| crystal | symmetry | theory | density [g/cm³] | energy above competing phases [meV/atom] | cohesive energy [eV/atom] |
|---|---|---|---|---|---|
| Ba<sub>2</sub>MgO<sub>9</sub>SrTa<sub>2</sub> | P3m1 | r²SCAN | 7.36 | 8 | 6.58 |